Simulation summary

Pd$_{3}$Pt$_{4}$Si [I4/mmm]; r²SCAN; theoretical density: 15.91 g/cc; average nearest-neighbor distance: 2.689 Å; a-axis lattice constant: 3.947 Å; c lattice constant: 15.11 Å; ⟨d$_{NN}$⟩ (Si site, 12-fold coordination): 2.702 Å
In$_{4}$GaAs$_{4}$N [Imm2]; r²SCAN; theoretical density: 5.759 g/cc; average nearest-neighbor distance: 2.413 Å; a-axis lattice constant: 4.077 Å; cell length b: 20.98 Å; c lattice constant: 5.681 Å; average distance from N to its 4 nearest neighbors: 2.229 Å
CaH$_{4}$Se$_{2}$Br$_{2}$ [C2/m]; HSE; theoretical density: 2.654 g/cc; average nearest-neighbor distance: 1.896 Å; a-axis lattice constant: 8.869 Å; cell length b: 12.26 Å; c lattice constant: 4.203 Å; interaxial angle β in the conventional cell: 97.84 degrees
KRbNaBiF6 [F-43m]; HSE; theoretical density: 4.240 g/cc; average nearest-neighbor distance: 2.437 Å; a-axis lattice constant: 9.033 Å; ⟨d$_{NN}$⟩ (Bi site, 6-fold coordination): 2.244 Å
AlLiCs$_{2}$H$_{6}$ [P$\bar{3}$m1]; r²SCAN; theoretical density: 3.126 g/cc; average nearest-neighbor distance: 2.055 Å; a-axis lattice constant: 6.174 Å; c lattice constant: 4.921 Å; average distance from Cs to its 18 nearest neighbors: 3.388 Å
InBiSb$_{2}$S$_{6}$ [Cm]; r2SCAN+D3(BJ); theoretical density: 5.144 g/cc; average nearest-neighbor distance: 2.613 Å; a-axis lattice constant: 18.64 Å; cell length b: 3.879 Å; c lattice constant: 6.830 Å; interaxial angle β in the conventional cell: 96.74 degrees
zinc-blende ZnS [F$\bar{4}$3m], (110) biaxial strain, ε = +0.8%; r²SCAN; theoretical density: 4.093 g/cc; average nearest-neighbor distance: 2.338 Å; shortest S–neighbor distance in the first coordination shell: 2.338 Å; maximum first-shell S–neighbour separation r$_{max}$: 2.345 Å; strain component in the direction normal to (110): -0.572 %; vs observed: unstrained ZnS (α, cubic, F-43m): density 4.09 g/cm³ (293 K)
AlTaO4 [Cmmm]; GGA-PBEsol; theoretical density: 7.269 g/cc; average nearest-neighbor distance: 1.942 Å; a-axis lattice constant: 6.390 Å; cell length b: 6.517 Å; c lattice constant: 2.983 Å; ⟨d$_{NN}$⟩ (Al site, 6-fold coordination): 1.935 Å; vs observed: AlTaO4 (alumotantite, Pbcn): density 7.47 g/cm³
SrTlAlTeSe3 [Aem2]; r²SCAN; theoretical density: 5.146 g/cc; average nearest-neighbor distance: 2.609 Å; a-axis lattice constant: 6.842 Å; cell length b: 11.33 Å; c lattice constant: 11.38 Å; ⟨d$_{NN}$⟩ (Tl site, 4-fold coordination): 2.748 Å
AlZn$_{4}$Sc [F$\bar{4}$3m]; r²SCAN; theoretical density: 5.840 g/cc; average nearest-neighbor distance: 2.697 Å; a-axis lattice constant: 7.239 Å; ⟨d$_{NN}$⟩ (Zn site, 6-fold coordination): 2.559 Å
VTaMoRu [P4mm]; r²SCAN; theoretical density: 11.83 g/cc; average nearest-neighbor distance: 2.663 Å; a-axis lattice constant: 3.109 Å; c lattice constant: 6.227 Å; ⟨d$_{NN}$⟩ (V site, 8-fold coordination): 2.660 Å
NiWSi$_{2}$ [Cm]; r²SCAN; theoretical density: 9.693 g/cc; average nearest-neighbor distance: 2.489 Å; a-axis lattice constant: 8.935 Å; cell length b: 2.835 Å; c lattice constant: 4.247 Å; interaxial angle β in the conventional cell: 108.0 degrees
Al$_{2}$GaBAs$_{4}$ [Pm]; r²SCAN; theoretical density: 4.425 g/cc; average nearest-neighbor distance: 2.278 Å; a-axis lattice constant: 5.495 Å; cell length b: 3.834 Å; c lattice constant: 7.734 Å; interaxial angle β in the conventional cell: 90.11 degrees
YHfN [P-6m2]; r²SCAN; theoretical density: 8.869 g/cc; average nearest-neighbor distance: 2.497 Å; a-axis lattice constant: 3.301 Å; c lattice constant: 11.17 Å; ⟨d$_{NN}$⟩ (Y site, 3-fold coordination): 2.352 Å
VWN2 [Pmm2]; r²SCAN; theoretical density: 11.56 g/cc; average nearest-neighbor distance: 2.119 Å; a-axis lattice constant: 2.761 Å; cell length b: 2.817 Å; c lattice constant: 4.853 Å; ⟨d$_{NN}$⟩ (V site, 6-fold coordination): 2.116 Å
LiFeF6 [R-3]; HSE; theoretical density: 2.978 g/cc; average nearest-neighbor distance: 1.780 Å; a-axis lattice constant: 5.103 Å; c lattice constant: 13.11 Å; ⟨d$_{NN}$⟩ (Fe site, 6-fold coordination): 1.740 Å
ZnTaTiC [R3m]; r²SCAN; theoretical density: 9.078 g/cc; average nearest-neighbor distance: 2.307 Å; a-axis lattice constant: 3.079 Å; c lattice constant: 20.47 Å; ⟨d$_{NN}$⟩ (Zn site, 13-fold coordination): 2.997 Å
WSbO$_{4}$ [Pnc2]; r²SCAN; theoretical density: 6.725 g/cc; c lattice constant: 5.493 Å
ordered Hf$_{0.5}$Ti$_{0.5}$Au [P4mm]; r²SCAN; theoretical density: 14.25 g/cc; average nearest-neighbor distance: 2.788 Å; a-axis lattice constant: 3.414 Å; c lattice constant: 6.199 Å; d$_{avg}$ (Au site to first-shell neighbours): 2.979 Å
TaO [P4/nmm]; GGA-PBEsol; theoretical density: 14.50 g/cc; average nearest-neighbor distance: 2.183 Å; a-axis lattice constant: 2.845 Å; c lattice constant: 5.571 Å; ⟨d$_{NN}$⟩ (Ta site, 6-fold coordination): 2.325 Å
Ga$_{2}$Ti$_{6}$C [Fm$\bar{3}$m]; GGA-PBEsol; theoretical density: 5.478 g/cc; average nearest-neighbor distance: 2.246 Å; ⟨d$_{NN}$⟩ (C site, 6-fold coordination): 2.069 Å
W$_{3}$Mo$_{2}$Ta [P4/mmm]; r²SCAN; theoretical density: 15.87 g/cc; average nearest-neighbor distance: 2.746 Å; a-axis lattice constant: 3.181 Å; c lattice constant: 9.558 Å; ⟨d$_{NN}$⟩ (Mo site, 8-fold coordination): 2.741 Å
SnInCu [P4$_{2}$/mmc]; r²SCAN; theoretical density: 7.689 g/cc; average nearest-neighbor distance: 2.752 Å; a-axis lattice constant: 4.476 Å; c lattice constant: 6.406 Å; ⟨d$_{NN}$⟩ (Cu site, 8-fold coordination): 2.752 Å
Al$_{6}$CuAg$_{2}$ [P$\bar{3}$m1]; r²SCAN; theoretical density: 4.651 g/cc; average nearest-neighbor distance: 2.531 Å; a-axis lattice constant: 4.201 Å; c lattice constant: 10.31 Å; ⟨d$_{NN}$⟩ (Ag site, 8-fold coordination): 2.606 Å
Sr$_{2}$CoI$_{6}$ [C2/m]; r2SCAN+rVV10; theoretical density: 5.148 g/cc; average nearest-neighbor distance: 2.983 Å; a-axis lattice constant: 13.99 Å; cell length b: 4.438 Å; c lattice constant: 10.35 Å; interaxial angle β in the conventional cell: 92.62 degrees
Al$_{3}$Ir$_{2}$Lu [P6/mmm]; r²SCAN; theoretical density: 10.64 g/cc; average nearest-neighbor distance: 2.636 Å; a-axis lattice constant: 5.328 Å; c lattice constant: 4.064 Å; ⟨d$_{NN}$⟩ (Lu site, 18-fold coordination): 3.259 Å
In2GaAl3As6 [P-4m2]; r²SCAN; theoretical density: 4.670 g/cc; average nearest-neighbor distance: 2.494 Å; a-axis lattice constant: 4.109 Å; c lattice constant: 17.48 Å; ⟨d$_{NN}$⟩ (As site, 4-fold coordination): 2.520 Å
ZnInAlSe3S [P1]; HSE; theoretical density: 4.441 g/cc; average nearest-neighbor distance: 2.368 Å; a-axis lattice constant: 5.727 Å; cell length b: 5.732 Å; c lattice constant: 6.743 Å; average distance from S to its 3 nearest neighbors: 2.374 Å
Zr3RhSi3Ge2 [P-62m]; r²SCAN; theoretical density: 6.713 g/cc; average nearest-neighbor distance: 2.606 Å; a-axis lattice constant: 6.717 Å; c lattice constant: 3.837 Å; ⟨d$_{NN}$⟩ (Si site, 12-fold coordination): 2.861 Å
NbGaO$_{4}$ [F$\bar{4}$3m]; r²SCAN; theoretical density: 2.512 g/cc; average nearest-neighbor distance: 1.820 Å; a-axis lattice constant: 8.431 Å; ⟨d$_{NN}$⟩ (Ga site, 4-fold coordination): 1.817 Å
BaLiIn3 [I-4m2]; GGA-PBEsol; theoretical density: 5.822 g/cc; average nearest-neighbor distance: 3.035 Å; a-axis lattice constant: 4.778 Å; c lattice constant: 12.21 Å; ⟨d$_{NN}$⟩ (Li site, 4-fold coordination): 2.887 Å
NbTi$_{3}$Hf$_{2}$N$_{6}$ [P$\bar{6}$m2]; r²SCAN; theoretical density: 9.008 g/cc; average nearest-neighbor distance: 2.171 Å; a-axis lattice constant: 3.010 Å; c lattice constant: 15.91 Å; ⟨d$_{NN}$⟩ (Ti site, 6-fold coordination): 2.152 Å